a free-standing (100) film of 6 cation layers cut from body-centred tetragonal (P42/mnm) AlN, indexed on a 5.3 × 5.3 × 3.1 Å cell, 2×1 cell, with 3 H2O taken up on each face per 33 Å² cell / r2SCAN+rVV10 (remark: not checked against measurements) / average net cation charge from Bader analysis in cation layer 1 from the surface, mean of both surfaces: 2.45 e / average net cation charge from Bader analysis in cation layer 2 from the surface, mean of both surfaces: 2.42 e / average net cation charge from Bader analysis in cation layer 3 from the surface, mean of both surfaces: 2.42 e